{"formula": "reaction Ru(Me-amd)2(CO)2* + H* → Ru(Me-amd)(CO)2* + HMe-amd* on Ru(0001) precovered with 10.1 H per nm²", "case": "1.59 nm² cell, HMe-amd: N,N'-dimethylacetamidine, Me-amd: N,N'-dimethylacetamidinate", "xc": "rev-vdW-DF2", "remark": "the search may have missed a lower arrangement of the layer; the barrier may be too low, as DFT didn't follow the whole path; DFT didn't follow the whole path", "d_TS(Ru-N), breaking bond [angstrom]": 2.11, "forming N-H bond distance at the TS [angstrom]": 2.21, "absolute value of the transition-state imaginary frequency, frozen slab [cm^-1]": 16, "total net Bader charge of the adsorbed species in the TS geometry [e]": -1.05, "zero-point energy correction to the forward activation energy [eV]": 0.01}